## cubic ordered Mg0.75Cd0.25Te (P-43m, cubic), point defect Y_Cd, atomically ordered alloy
DD-RSH-CAM results
remark: a lower state may be missing; a charge may not be stable; this method missed its lab check on levels
PL band width W(300 K) for hole capture by the 0 state: 0.46 eV

## trigonal lithium niobate, point defect Au_Li
HSE results
nearest-neighbour Au–O distance, charge state +4: 1.97 angstrom
Au off-site displacement, q = +4: 0.25 angstrom
nearest-neighbour Au–O distance, charge state +2: 2.01 angstrom
Au off-site displacement, q = +2: 0.14 angstrom
nearest-neighbour Au–O distance, charge state 0: 2.16 angstrom
Au off-site displacement, q = 0: 0.71 angstrom

## hexagonal germanium dioxide, point defect Co_Ge
DD-RSH-CAM results
remark: this charge state isn't settled
nearest-neighbour Co–O distance, charge state -1: 1.82 angstrom
Co off-site displacement, q = -1: 0.06 angstrom
nearest-neighbour Co–O distance, charge state -2: 1.93 angstrom
Co off-site displacement, q = -2: 0.13 angstrom

## hexagonal AlTi2N (P63/mmc, hexagonal), Nb diffusion via vacancies, substitutional on the Al site, paired with V_Al
PBEsol on r2SCAN geometries results
remark: the same calculation in r2SCAN missed its lab check
E_a for diffusion at constant c_v: 0.88 eV

## solid Cr(C10H12O2)(CO)3 (C10H12O2 has SMILES CC1(c2ccccc2)OCCO1), crystal of discrete molecules packed in P-1, 2 f.u. in the primitive cell
PBE0-D4//rev-vdW-DF2 results
remark: the same calculation in rev-vdW-DF2 missed its lab check on differences between like compounds
E_sub (no ZPE or thermal corrections): 111.1 kJ mol⁻¹
molar enthalpy of sublimation at T = 298 K: 104.8 kJ mol⁻¹
static sublimation energy (D4 dispersion term only): 104.7 kJ mol⁻¹

## germanium-I, Al_Ge-P_Ge associate, at the measured lattice, charge 0, C3v symmetry, local vibrational mode: the 3rd highest of 3, 2-fold degenerate
GGA-PBEsol results
harmonic mode frequency ω (64-site supercell, Brillouin zone sampled at one point): 329 cm⁻¹

## amorphous Ga-Zn-O with Ga:Zn = 1:5, O atom (bonded to 4 Zn; 2.69 Å from the defect) at an O vacancy with one H 2.1 Å away (charge -1; as H on metal; the missing O was bonded to 1 Ga and 2 Zn; the metals nearest to the vacant site are Ga at 1.4 Å, Zn at 1.7 Å, Zn at 1.7 Å, Zn at 2.9 Å and Ga at 3.2 Å)
r²SCAN results
remark: such values missed their lab check; a learned potential made the glass; metals trap two of the electrons, and in HSE06 such forms are almost never as stable as charge +1; the sign means little, as η is near 1
C_Q(¹⁷O): -1.73 MHz
quadrupolar asymmetry parameter η_Q: 0.97

## wurtzite gallium nitride (P63mc, hexagonal), Li_Ga-F_i associate, total spin moment of 1 μB in the -2 charge state and 0 μB in the -3 charge state
HSE06 + one-dimensional multiphonon theory results
remark: the pair isn't bound at some charges; such values missed their lab check badly, and real capture can be far faster
electron-capture cross section of the -2 charge state at 300 K, direct multiphonon process: 9.3e-19 cm²
electron-capture cross section of the -2 charge state at 150 K, direct multiphonon process: 1.5e-19 cm²
electron-capture cross section of the -2 charge state at 450 K, direct multiphonon process: 2e-18 cm²
electron capture coefficient C_n at 300 K by direct multiphonon capture, initial charge state -2: 2.4e-11 cm³/s
E_σ for electron capture near 300 K, initial charge state q = -2: 0.06 eV

## inward nitrogen diffusion at TaSi2(10-12) (Si-terminated), 4.9 at./nm² of adsorbed N (5 per simulation cell), surface-to-subsurface migration of the weakest-bound atom between its most stable sites, final depth up to 2.15 Å, others as surface spectators
rev-vdW-DF2 + harmonic transition-state theory results
remark: not checked against measurements
log10 k (k in s⁻¹) at 200 °C: 2.9
log10 k (k in s⁻¹) at 300 °C: 4.6
log10 k (k in s⁻¹) at 400 °C: 5.9

## selenium-doped AlP (F-43m) with a dopant concentration of 3.8×10²⁰ atoms/cm³ (1.56% of the phosphorus replaced), regularly spaced neutral dopants, constrained to the pristine r2SCAN cell
r²SCAN results
remark: the same calculation in HSE06 missed its lab check
change in the electron optical mass on including SOC (rigid bands of the undoped host filled with as many electrons): 0.0 %

## w-aluminum nitride, Mg_Al-Zr_Al associate, net charge 0 e
r²SCAN results
remark: such values missed their lab check
initial-state N 1s BE shift vs. pristine bulk (one atom, 1.3 Å from defect center): -0.12 eV
initial-state N 1s BE shift vs. pristine bulk (one atom, 2.0 Å from defect center): -0.16 eV
initial-state chemical shift of the N 1s binding energy with respect to the defect-free host, averaged over 2 atoms located 2.7 Å from the center of the defect: 0.23 eV
initial-state chemical shift of the N 1s binding energy with respect to the defect-free host, averaged over 2 atoms located 3.1 Å from the center of the defect: -0.79 eV
initial-state N 1s BE shift vs. pristine bulk (one atom, 3.5 Å from defect center): 0.42 eV
initial-state N 1s BE shift vs. pristine bulk (one atom, 4.3 Å from defect center): 0.08 eV

## elementary step Ni(CH2CHCH2)* + * → Ni(CH2CHCH)* + H* on NiAl(100) with Al termination
rev-vdW-DF2 results
C-H separation at the saddle point for the dissociating bond: 1.66 angstrom
modulus of the imaginary harmonic frequency of the transition structure on a rigid slab: 1094 cm⁻¹
q_ads(TS), net Bader charge: -2.75 e
ZPE difference between transition state and initial state: -0.20 eV

## Mg-doped SiGe (F-43m, 6.25% of Si sites substituted, 1.5×10²¹ cm⁻³), ordered alloy phase, periodic dopants in the neutral charge state, undoped r2SCAN lattice vectors, spin-orbit effects omitted
TASK on r2SCAN geometries results
remark: not checked against measurements
energy separation of the L valley from the lowest conduction band minimum in the undoped crystal: 0.541 eV

## amorphous In-Ga-Zn oxide (In:Ga:Zn = 2:3:1), O atom (neighbours Ga at 1.82 Å (which has 4 O), Ga at 1.88 Å (4 O), In at 2.23 Å (6 O); 1.76 Å from the defect) at an O vacancy (charge +2; the missing O was bonded to 1 In and 2 Ga; nearest metals Ga at 1.9 Å, Ga at 2.3 Å, In at 2.5 Å, In at 3.0 Å and Ga at 3.2 Å)
r²SCAN results
remark: such values missed their lab check; a learned potential made the glass
C_Q(¹⁷O): 5.45 MHz
quadrupolar asymmetry parameter η_Q: 0.48

## an O vacancy near the interface of SiO2 on Si(001) (model 3), 4.2 Å into the amorphous SiO2 from interface 1, at a site bonded to 2 Si
HSE results
remark: one site in one model; one charge is only metastable; this method missed its lab check; includes rebonding
mass-weighted displacement ΔQ between charge states +1 and 0: 10.8 amu^½ Å

## bare Pt(111), reaction N2H4 → NHNH2* + H* (dissociative adsorption), 1.07 nm² cell
r2SCAN+rVV10 results
remark: not checked against measurements; its electronic state is in doubt
adsorption energy of the reactant before it reacts (negative values mean binding): -1.71 eV
ΔE_rxn from the separated reactants to the product: -1.41 eV
energy of reaction from isolated reactants to product, at the best site identified: -1.71 eV

## decomposition Si3H8* → SiH3SiH2* + SiH3* at 0.6 iPr-dad nm⁻² precoverage on Ni/Si-terminated NiSi(111), 1.54 nm² cell, iPr-dad: 1,4-diisopropyl-1,4-diazabutadiene
optB88-vdW//rev-vdW-DF2 results
remark: the same calculation in rev-vdW-DF2 missed its lab check on clean surfaces' barriers; an adsorbed state may be short-lived; a lower path, on which other bonds change too, may exist
reaction barrier measured from the adsorbed reactant: 0.80 eV

## 3C-silicon carbide, point defect Ag_Si, 3C polytype, charge 0, spin 3/2, about Td symmetry, nucleus: Si with 4 C at 1.85 to 1.89 Å, 3.12 Å from the atom with the most spin, mean of 12 alike
HSE results
remark: the isotropic part lacks core polarization
weakest principal silicon-29 hyperfine coupling: 5.59 MHz
intermediate-magnitude principal value of the ²⁹Si hyperfine tensor: 6.15 MHz
²⁹Si HF tensor principal value A_ii (largest in magnitude): 6.33 MHz

## N on Ge's site with added H near the interface of pseudomorphic Si0.5Ge0.5 on Si(001), 3.1 Å from interface 1 on the Si0.5Ge0.5 side
HSE results
remark: one site in one model; one charge is only metastable; the passivant doesn't stay bonded at the defect; this method missed its lab check
thermodynamic charge transition level ε(-1/-2) referenced to the Si0.5Ge0.5 valence band maximum: 1.28 eV

## Al2O3 on the As-terminated In0.5Ga0.5As(001) surface, added F atom (bonded to 2 Al at 1.78 to 2.00 Å with an angle of 110°; 1.4 Å into the amorphous Al2O3 from the interface) at a regular As-As bond with added F (charge -1; 0.2 Å into the In0.5Ga0.5As from the interface) in a stack
r2SCAN ΔSCF on HSE06 geometries results
remark: atoms' shifts narrowly missed their lab check; one small model of the interface; the alloy is an ordered stand-in; the passivant doesn't stay bonded at the defect
F 1s line position on the binding-energy scale (In0.5Ga0.5As VBM at zero, calibrated to one measured line): 685.78 eV

## Mn_Al substitution at the CSL Σ7 (321)[-111] symmetric tilt boundary in RuAl (CsCl structure), solute swapped for an Al atom 2.9 Å from the plane of the boundary, one per 1.00 nm² of boundary area
r²SCAN results
remark: not checked against measurements
solute segregation energy, referenced to a substitutional site in bulk RuAl (negative values favour segregation): 0.00 eV

## bare Ta(110), ordered monolayer of the alkyne C8H6 (R-C≡CH → RCC* + ½ H2, R = phenyl)
optB88-vdW on rev-vdW-DF2 geometries results
remark: not checked against measurements; a small difference, which magnifies errors
energy change per molecule added on taking the packing density from 3.72 to 4.35 per nm² (negative if energy is released): -4.2 eV
energy change per molecule added on taking the packing density from 4.35 to 5.21 per nm² (negative if energy is released): -1.7 eV

## ferroelectric Pca21-phase HfO2 with uncompensated V_O (1.56% of O sites), (001) film strained 0% biaxially, Hf32O63 model cell, O migrating across the cation planes during uniform switching via Pbcm
GGA-PBEsol results
remark: the same calculation in r2SCAN+rVV10 missed its lab check; real films switch at far lower fields
intrinsic switching field from the maximum slope of the energy path, forward: 18.2 MV/cm
homogeneous-switching coercive field from the path's steepest slope, backward: 18.2 MV/cm

## ZrO2 (orthorhombic, Pca21, polar) with 1.56% of the anions replaced by S, unstrained Zr32O63S supercell
GGA-PBEsol results
remark: not checked against measurements
Hill bulk modulus, B_H: 202 GPa
Hill shear modulus, G_H: 100 GPa